{"formula": "ordered Hf0.5Zr0.5O2", "sg": "Pc", "case": "F–Ta defect pair (F_O–Ta_Hf), polar orthorhombic phase, Hf and Zr in alternate (001) planes, charge -1, spin 1/2, on the O site with 2 Hf and 2 Zr at a mean 2.19 Å, about C1 symmetry, nucleus: F with 2 Zr at 2.16 to 2.33 Å, 1 Hf at 2.21 Å and 1 O at 2.47 Å, part of the defect, 3.08 Å from the atom with the most spin", "xc": "PBEsol on HSE06 geometries", "remark": "this charge is never the stable one; in a test radical the isotropic part was over 25% off the all-electron value", "¹⁹F isotropic hfc constant [MHz]": 15.4, "¹⁹F axial hyperfine parameter (A∥ − a_iso)/2 [MHz]": 3.04}
{"formula": "monoclinic ZrO2", "sg": "P21/c", "case": "F on O's site next to Sr on Zr's site, charge 0, spin 1/2, on the O site with 3 Zr at a mean 2.09 Å, about C1 symmetry, nucleus: F with 2 Zr at 2.09 to 2.23 Å and 1 Sr at 2.30 Å, part of the defect, 3.1 Å from the atom with the most spin", "xc": "DD-PBE0 on HSE06 geometries", "remark": "this charge is never the stable one", "¹⁹F isotropic hfc constant [MHz]": -0.76, "¹⁹F axial hyperfine parameter (A∥ − a_iso)/2 [MHz]": 1.73, "integrated spin magnetization in the atom's Voronoi volume [electrons]": 0.000}
{"formula": "HfSiO4", "sg": "I4_1/amd", "case": "B–F defect pair (B_Si–F_O), charge +1, spin 1/2, about Cs symmetry, nucleus: F with 2 Hf at 2.10 to 2.23 Å, 1 B at 2.23 Å and 1 O at 2.39 Å, part of the defect, 2.42 Å from the atom with the most spin", "xc": "DD-PBE0 on HSE06 geometries", "¹⁹F isotropic hfc constant [MHz]": -18.4, "¹⁹F axial hyperfine parameter (A∥ − a_iso)/2 [MHz]": -2.02, "integrated spin magnetization in the atom's Voronoi volume [electrons]": -0.001}
{"formula": "alpha-Al2O3", "case": "F–Hf defect pair (F_O–Hf_Al), charge +1, spin 1/2, about C1 symmetry, nucleus: F with 2 Al at 1.77 to 1.96 Å and 1 Hf at 2.10 Å, part of the defect, 2.1 Å from the atom with the most spin", "xc": "DD-PBE0 on HSE06 geometries", "¹⁹F isotropic hfc constant [MHz]": 307, "¹⁹F axial hyperfine parameter (A∥ − a_iso)/2 [MHz]": 80.0, "integrated spin magnetization in the atom's Voronoi volume [electrons]": 0.099}
{"formula": "beta-Ga2O3", "sg": "C2/m", "case": "Be–F defect pair (Be_Ga–F_O), charge +1, spin 1/2, on the Ga site with 4 O at a mean 1.84 Å and the O site with 3 Ga at a mean 1.91 Å, about C1 symmetry, nucleus: F with 1 Be at 1.71 Å, part of the defect, 2.63 Å from the atom with the most spin", "xc": "DFT-HSE06", "remark": "in a test radical the isotropic part was over 25% off the all-electron value", "¹⁹F isotropic hfc constant [MHz]": 8.15, "¹⁹F axial hyperfine parameter (A∥ − a_iso)/2 [MHz]": 18.3}
{"formula": "HfO2", "sg": "Pca21", "case": "C on O's site next to F on O's site, charge +2, spin 1/2, on the O site with 3 Hf at a mean 2.10 Å and the O site with 3 Hf at a mean 2.10 Å, about C1 symmetry, nucleus: F with 3 Hf at 2.15 to 2.43 Å, part of the defect, 2.76 Å from the atom with the most spin", "xc": "PBEsol on HSE06 geometries", "remark": "the electron may be partly the host's own; in a test radical the isotropic part was over 25% off the all-electron value", "¹⁹F isotropic hfc constant [MHz]": 56.0, "¹⁹F axial hyperfine parameter (A∥ − a_iso)/2 [MHz]": 17.8}